DFT results

According to MACE-MPA-0 (machine-learned potential), monoclinic zirconia has an energy difference ΔE with respect to the fluorite structure of -73.04 meV atom⁻¹.